Computed values

With a tunnelling model on r2SCAN (VASP, relaxed, spin orbit: False), we obtain for sample 1 of silicon contacted by amorphous Mo0.33Si0.67 with the Si atom at site 4 of plane 2 (adjacent to 1 Mo and 2 Si) replaced by In a decimal logarithm of the specific contact resistivity in ohm cm² of -8.87.